First-principles data

Within r2SCAN-D4//ωB97X-D3(BJ), MoCl4 + (CH3)2NNH2 → Mo(CH3N(CH3)NH)Cl3 + HCl (protonolysis, gas phase) (remark: the same calculation in ωB97M-V missed its lab check on activation energies; the saddle lies below the separated products) is found to have an enthalpy barrier at 298 K with respect to the free reactants on the triplet potential energy surface of -29.6 kJ/mol. the gas-phase reaction HfCpCl3 + cyclo[NHSiH2NHSiH2] → Hf(cyclo[NSiH2NHSiH2])Cl3 + CpH (second reactant: a molecular model of a silazane ring of two Si; surface modeled: silicon nitride) was studied in ωB97M-V//ωB97X-D3(BJ) (remark: not checked against measurements; a structure keeps a stray imaginary mode), where its ΔH‡ (298 K, singlet path, vs. separated reactants) equals 111.7 kJ/mol. the gas-phase reaction HfCl4 + Si(OH)2(OSiH3)2 → Hf(OSi(OH)(OSiH3)2)Cl3 + HCl (second reactant: a molecular model of a geminal silanol; surface modeled: silica) was studied in ωB97M-V//ωB97X-D3(BJ) (remark: not checked against measurements; the saddle lies below the separated products; another of the model's groups binds in the highest saddle, which may lie too low), where its ΔH‡ (298 K, singlet path, vs. separated reactants) equals -29.2 kJ/mol. the gas-phase reaction Al(EtCp)Cl2 → AlHCl2 + cyclo[C(CHCH3)CHCHCHCH] was studied in ωB97M(2)//PBE0-D3(BJ) (remark: the same calculation in ωB97M-V missed its lab check on main-group barriers; a bond opens before this saddle, over an unknown barrier), where its transition-state enthalpy relative to reactants at 298 K, one step equals 196.0 kJ/mol. Within ωB97M-V//PBE0-D3(BJ), the gas-phase reaction InMe2(dmp) + HF → InMe2F + NMe2Pr (dmp: 3-dimethylaminopropyl) (remark: not checked against measurements; the barrier from the reactants' complex may be much higher) is found to have a one-step enthalpic barrier at 298 K, measured from the isolated reactants of 21.0 kJ/mol, a ΔG^‡ at 298 K, 1 bar for one step, referenced to isolated reactants of 65 kJ/mol, a ΔG^‡ at 500 K, 1 bar for one step, referenced to isolated reactants of 95 kJ/mol and a ΔG^‡ at 700 K, 1 bar for one step, referenced to isolated reactants of 125 kJ/mol. Within PBE0-D3(BJ), the gas-phase reaction SnCl3(NHiPr) → SnHCl3 + HN=CMe2 (remark: not checked against measurements) is found to have a HTS − H_reactants at 298 K, single step of 202.7 kJ/mol and a one-step entropy change on activation at 298 K and 1 bar of -5 J/(mol K). the gas-phase reaction Bi(NEtMe)3 → BiH(NEtMe)2 + MeN=CHMe was studied in CCSD(T)//PBE0-D3(BJ) (remark: not checked against measurements), where its HTS − H_reactants at 298 K, single step equals 192.9 kJ/mol. Within PBE0-D3(BJ), the gas-phase reaction Ti(OEt)4 + H2O → Ti(OH)(OEt)3 + EtOH (remark: not checked against measurements; the saddle lies below the separated products; the barrier from the reactants' complex may be much higher) is found to have a one-step enthalpic barrier at 298 K, measured from the isolated reactants of 7.4 kJ/mol and a ΔS‡ (298 K, 1 bar), one step, relative to separated reactants of -177 J/(mol K). Within CCSD(T)//PBE0-D3(BJ), the gas-phase reaction GaCl2(NEt2) → GaHCl2 + EtN=CHMe (remark: not checked against measurements) is found to have a HTS − H_reactants at 298 K, single step of 161.3 kJ/mol. the oxidative addition reaction PtCl2(CO) + HCl → PtHCl3(CO) in the gas phase was studied in PW6B95-D3(BJ)//ωB97X-D3(BJ) (remark: the same calculation in ωB97M-V missed its lab check on activation energies), where its ΔH‡ (298 K, singlet path, vs. separated reactants) equals 14.1 kJ/mol. the gas-phase reaction cyclo[CH(CH2CH3)CH2CH2CH2CH2CH2] → cyclo[C(CH2CH3)CH2CH2CH2CH2CH] + H2 was studied in r2SCAN-D4//ωB97M-V (remark: the same calculation in ωB97M-V missed its lab check on main-group barriers), where its transition-state enthalpy relative to reactants at 298 K, one step equals 415.4 kJ/mol. Within r2SCAN-D4//ωB97X-D3(BJ), the gas-phase reaction Hf(CH3O)3Cp + HOSiH2OSiH2OH → Hf(OSiH2OSiH2OH)(CH3O)3 + CpH (second reactant: a molecular model of a pair of neighbouring silanols; surface modeled: silica) (remark: not checked against measurements; a proton relay through the neighboring OH wasn't searched, and can be far lower; another of the model's groups binds in the highest saddle, which may lie too low) is found to have a ΔH‡ (298 K, singlet path, vs. separated reactants) of -26.3 kJ/mol. Within PBE0-D3(BJ)//ωB97X-D3(BJ), the gas-phase reaction Zr(N(CH3)2)4 + cyclo[NHSiH2NHSiH2] → Zr(cyclo[NSiH2NHSiH2])(N(CH3)2)3 + HN(CH3)2 (second reactant: a molecular model of a silazane ring of two Si; surface modeled: silicon nitride) (remark: not checked against measurements; a structure keeps a stray imaginary mode) is found to have a ΔH‡ (298 K, singlet path, vs. separated reactants) of -15.9 kJ/mol. Within PBE0-D3(BJ)//ωB97X-D3(BJ), the gas-phase reaction Hf(CH3O)3Cp + cyclo[OSiH2OSiH2OSiH2] → Hf(OSiH2OSiH2OSiH2OCH3)(CH3O)2Cp (second reactant: a molecular model of a siloxane ring of three Si; surface modeled: silica) (remark: not checked against measurements) is found to have a ΔH‡ (298 K, singlet path, vs. separated reactants) of -35.2 kJ/mol. Within PBE0-D3(BJ)//ωB97X-D3(BJ), the gas-phase reaction NH3 + cyclo[CH2SiH2CH2SiH2] → CH3SiH2CH2SiH2NH2 (second reactant: a molecular model of a carbosilane ring of two Si; surface modeled: a low-k organosilicate) (remark: not checked against measurements) is found to have a ΔH‡ (298 K, singlet path, vs. separated reactants) of 121.7 kJ/mol. the gas-phase reaction SnH3(NEt2) → SnH3(NHEt) + C2H4 was studied in r2SCAN-D4//PBE0-D3(BJ) (remark: not checked against measurements), where its HTS − H_reactants at 298 K, single step equals 244.0 kJ/mol. the gas-phase reaction TiI4 + H2 → TiHI3 + HI was studied in ωB97M-V//PBE0-D3(BJ) (remark: not checked against measurements), where its one-step enthalpic barrier at 298 K, measured from the isolated reactants equals 156.7 kJ/mol, its ΔG^‡ at 298 K, 1 bar for one step, referenced to isolated reactants equals 186 kJ/mol, its ΔG^‡ at 500 K, 1 bar for one step, referenced to isolated reactants equals 206 kJ/mol and its ΔG^‡ at 700 K, 1 bar for one step, referenced to isolated reactants equals 227 kJ/mol. Within r2SCAN-D4//ωB97X-D3(BJ), the gas-phase silylation MoH2Cp2 + SiH4 → MoH2(SiH3)Cp + CpH (remark: not checked against measurements; the saddle lies below the separated products) is found to have an enthalpy barrier at 298 K with respect to the free reactants on the triplet potential energy surface of 189.1 kJ/mol. Within ωB97M-V//ωB97X-D3(BJ), the gas-phase oxidative addition RhCl(CO) + N2H4 → Rh(NH2)2Cl(CO) (remark: this method missed its lab check on activation energies; spin-contaminated; a far lower saddle may exist) is found to have a ΔH‡ (298 K, singlet path, vs. separated reactants) of 82.9 kJ/mol. the gas-phase reaction SnH3(vinyl) → SnH4 + C2H2 was studied in ωB97M-V//PBE0-D3(BJ) (remark: not checked against measurements), where its HTS − H_reactants at 298 K, single step equals 351.1 kJ/mol, its ΔG‡ (298 K, 1 bar), one step equals 348 kJ/mol, its ΔG‡ (500 K, 1 bar), one step equals 345 kJ/mol and its ΔG‡ (700 K, 1 bar), one step equals 342 kJ/mol. the gas-phase reaction Ti(OMe)4 → TiH(OMe)3 + HCHO was studied in CCSD(T)//PBE0-D3(BJ) (remark: not checked against measurements; the saddle lies below the separated products), where its HTS − H_reactants at 298 K, single step equals 225.6 kJ/mol. the gas-phase addition reaction of MoOF4 with N2H4 giving Mo(NH2NH)(OH)F4 was studied in PBE0-D3(BJ)//ωB97X-D3(BJ) (remark: not checked against measurements), where its ΔH‡ (298 K, singlet path, vs. separated reactants) equals 48.1 kJ/mol. Within CCSD(T)//PBE0-D3(BJ), the gas-phase reaction SiH2(CH3)2 → Si(CH3)2 + H2 (remark: the same calculation in ωB97M-V missed its lab check on main-group barriers) is found to have a transition-state enthalpy relative to reactants at 298 K, one step of 276.2 kJ/mol. Within r2SCAN-D4//ωB97X-D3(BJ), gas-phase silyl group transfer between SiH2I2 and SiH4 producing SiH3SiHI2 and H2 (remark: not checked against measurements) is found to have a ΔH‡ (298 K, singlet path, vs. separated reactants) of 242.2 kJ/mol. gas-phase silyl group transfer between AlF3 and Si2H6 producing Al(SiH3)F2 and SiH3F was studied in PW6B95-D3(BJ)//ωB97X-D3(BJ) (remark: not checked against measurements), where its ΔH‡ (298 K, singlet path, vs. separated reactants) equals 62.5 kJ/mol. the gas-phase silylation Cu(acac)2 + Si2H6 → Cu(SiH3)(acac) + SiH3OC(CH3)(CHC(CH3)(O)) (acac: acetylacetonate) was studied in ωB97M-V//ωB97X-D3(BJ) (remark: not checked against measurements), where its 298 K activation enthalpy for the doublet channel measured from the separated-reactant asymptote equals 118.8 kJ/mol. Within ωB97M(2)//PBE0-D3(BJ), the gas-phase reaction SiEtCl3 → SiHCl3 + C2H4 (remark: not checked against measurements) is found to have a HTS − H_reactants at 298 K, single step of 359.0 kJ/mol. Within ωB97M(2)//PBE0-D3(BJ), the gas-phase reaction Te(tBu)2 + H2O → Te(tBu)(OH) + isobutane (remark: not checked against measurements; the barrier from the reactants' complex may be much higher) is found to have a one-step enthalpic barrier at 298 K, measured from the isolated reactants of 241.3 kJ/mol. the homogeneous gas reaction in which NiCl2 and Si2H6 swap ligands to yield NiHCl and SiH3SiH2Cl was studied in r2SCAN-D4//ωB97X-D3(BJ) (remark: not checked against measurements; the saddle lies below the separated products), where its enthalpy barrier at 298 K with respect to the free reactants on the triplet potential energy surface equals 19.3 kJ/mol. the homogeneous gas-phase protolytic reaction between SiH(CH3)3 and HI producing SiHI(CH3)2 and CH4 was studied in CCSD(T)//ωB97X-D3(BJ) (remark: the same calculation in ωB97M-V missed its lab check on activation energies; its basis overbinds saddles with such heavy atoms, so the barrier is probably too low), where its ΔH‡ (298 K, singlet path, vs. separated reactants) equals 144.0 kJ/mol. the gas-phase reaction MoO2HF → MoO2 + HF was studied in CCSD(T)//ωB97M-V (remark: not checked against measurements; the saddle lies below the separated products; a large T1 diagnostic; the products need a change of spin), where its HTS − H_reactants at 298 K, single step equals 272.4 kJ/mol. Within ωB97M-V//ωB97X-D3(BJ), the gas-phase reaction Ru(C2H5)Cp(CO)2 + Si(NH2)4 → Ru(NH2)Cp(CO)2 + Si(NH2)3(CH2CH3) (second reactant: a molecular model of an amino group; surface modeled: silicon nitride) (remark: not checked against measurements; another of the model's groups binds in the highest saddle, which may lie too low; part of the path wasn't followed, so the barrier may be higher) is found to have a ΔH‡ (298 K, singlet path, vs. separated reactants) of 217.1 kJ/mol.